First-principles data

Q: What does PBE+D3(BJ) give for a 2D sheet of TiS2 (space group P-3m1, trigonal) (number of layers: 1)?
A: The work function φ is 5.71 eV.

Task: estimate the PBE+D3(BJ) result for Bi2ZnS4 (space group I-42d) (remark: doubtful).
Answer: average electron effective mass 0.39 m0

Task: estimate the rev-vdW-DF2 result for a 2D sheet of FeNi2Br6 (space group C2/m, monoclinic) (2L).
Answer: work function φ 5.52 eV

Q: What does PBEsol give for a (010) film of PtNiSi2 (about 11 Å thick (on the ordered crystal's own axes))?
A: The work function φ is 4.93 eV.